{"compound": "monoclinic HfO2", "space_group": "P21/c", "system": "interstitial B, net spin 0 μB at charge +3 and 1 μB at charge +2, in a metastable form at charge +2", "method": "HISS", "remark": "one charge is never the lowest (negative U); from an extrapolated curve; such values missed their lab check", "relaxation energy (charge +2, from the geometry of charge +3) [eV]": 1.04, "Huang Rhys factor (charge +2, from the geometry of charge +3)": 31}
{"compound": "InGaZnO4 (IGZO)", "space_group": "P2/m, No. 10", "system": "N_{O}, with its cations ordered, on the O site with 2 Ga + 2 Zn neighbours at a mean 1.99 Å, net spin 1 μB at charge +2 and 2 μB at charge +1, in a metastable form at charge +1", "method": "DFT-HSE06", "remark": "one charge is never the lowest (negative U); one charge would lose its carrier to a band; from an extrapolated curve; such values missed their lab check", "relaxation energy (charge +1, from the geometry of charge +2) [eV]": 0.83, "Huang Rhys factor (charge +1, from the geometry of charge +2)": 37}
{"compound": "4H-silicon carbide", "system": "Cu_{Si}, on the hexagonal site of Si, net spin 3 μB at charge 0 and 2 μB at charge -1", "method": "DFT-r2SCAN", "remark": "such values missed their lab check", "relaxation energy (charge 0, from the geometry of charge -1) [eV]": 0.24, "Huang Rhys factor (charge 0, from the geometry of charge -1)": 3.9, "effective phonon energy (charge 0, along the 0/-1 configuration coordinate) [meV]": 48, "relaxation energy (charge -1, from the geometry of charge 0) [eV]": 0.25, "Huang Rhys factor (charge -1, from the geometry of charge 0)": 3.9, "effective phonon energy (charge -1, along the 0/-1 configuration coordinate) [meV]": 50}
{"compound": "beta-silicon nitride", "space_group": "P63/m, No. 176", "system": "(Ge_{Si} + V_{N}) complex, on the N site with 3 Si neighbours at a mean 1.74 Å, net spin 0 μB at charge -1 and 1 μB at charge -2, in a metastable form at charge -1", "method": "DFT-HSE06", "remark": "such values missed their lab check", "relaxation energy (charge -1, from the geometry of charge -2) [eV]": 1.02, "Huang Rhys factor (charge -1, from the geometry of charge -2)": 21, "effective phonon energy (charge -1, along the -1/-2 configuration coordinate) [meV]": 43, "relaxation energy (charge -2, from the geometry of charge -1) [eV]": 0.93, "Huang Rhys factor (charge -2, from the geometry of charge -1)": 20, "effective phonon energy (charge -2, along the -1/-2 configuration coordinate) [meV]": 39}
{"compound": "diamond cubic silicon", "system": "(C_{Si} + V_{Si}) complex, net spin 1 μB at charge +1 and 0 μB at charge 0", "method": "DD-r2SCAN", "remark": "the spin is unsure; may be a broken-symmetry spin state; such values missed their lab check", "relaxation energy (charge +1, from the geometry of charge 0) [eV]": 0.15, "Huang Rhys factor (charge +1, from the geometry of charge 0)": 12, "effective phonon energy (charge +1, along the +1/0 configuration coordinate) [meV]": 13, "relaxation energy (charge 0, from the geometry of charge +1) [eV]": 0.16, "Huang Rhys factor (charge 0, from the geometry of charge +1)": 12, "effective phonon energy (charge 0, along the +1/0 configuration coordinate) [meV]": 14}
{"compound": "α-quartz SiO2", "space_group": "P3221", "system": "P on O's site, net spin 2 μB at charge +1 and 1 μB at charge 0", "method": "DD-r2SCAN", "remark": "the spin is unsure; such values missed their lab check", "relaxation energy (charge +1, from the geometry of charge 0) [eV]": 1.29, "Huang Rhys factor (charge +1, from the geometry of charge 0)": 34, "effective phonon energy (charge +1, along the +1/0 configuration coordinate) [meV]": 31, "relaxation energy (charge 0, from the geometry of charge +1) [eV]": 1.37, "Huang Rhys factor (charge 0, from the geometry of charge +1)": 35, "effective phonon energy (charge 0, along the +1/0 configuration coordinate) [meV]": 32}
{"compound": "alpha-gallium nitride", "system": "Ag_{Ga}, net spin 1 μB at charge -1 and 0 μB at charge -2, in a metastable form at charge -1", "method": "DFT-r2SCAN", "remark": "such values missed their lab check", "relaxation energy (charge -1, from the geometry of charge -2) [eV]": 0.39, "Huang Rhys factor (charge -1, from the geometry of charge -2)": 8.9, "effective phonon energy (charge -1, along the -1/-2 configuration coordinate) [meV]": 34, "relaxation energy (charge -2, from the geometry of charge -1) [eV]": 0.43, "Huang Rhys factor (charge -2, from the geometry of charge -1)": 10, "effective phonon energy (charge -2, along the -1/-2 configuration coordinate) [meV]": 34}